Calculated properties

HSE06 predicts that a substitutional carbon impurity at the nitrogen site paired with an interstitial hydrogen atom in h-boron nitride (P6₃/mmc) (at the measured lattice, charge -1, spin 1/2, about C3v symmetry, nucleus: B with 3 N at 1.45 Å, 3.32 Å from the atom with the most spin, mean of 3 alike) (remark: this charge is never the stable one; in a test radical the isotropic part was over 25% off the all-electron value) has an a_iso(¹¹B) of 2.12 MHz and an axial part b of the boron-11 hyperfine tensor (where A∥ = a + 2b) of 1.51 MHz.